At the r2SCAN meta-GGA level, tetragonal Ca2NiAsN in P4/mmm, tetragonal shows a Bader partial charge averaged over Ca sites of 1.43 e, a Bader partial charge averaged over Ni sites of 0.22 e, a Bader partial charge averaged over As sites of -1.58 e and a Bader partial charge averaged over N sites of -1.49 e.

At the r2SCAN+rVV10 level, rhombohedral ordered Rb0.5K0.5Br in R-3m, rhombohedral shows a Bader partial charge averaged over Rb sites of 0.83 e, a Bader partial charge averaged over K sites of 0.84 e and a Bader partial charge averaged over Br sites of -0.84 e.

According to r2SCAN meta-GGA, MgV5Ru6 in Immm has a Bader partial charge averaged over Mg sites of 1.58 e, a Bader partial charge averaged over V sites of 1.12 e and a Bader partial charge averaged over Ru sites of -1.20 e.

According to r2SCAN+rVV10, orthorhombic NaAgSrI4 in Imma, orthorhombic has a Bader partial charge averaged over Na sites of 0.86 e, a Bader partial charge averaged over Ag sites of 0.38 e, a Bader partial charge averaged over Sr sites of 1.54 e and a Bader partial charge averaged over I sites of -0.70 e.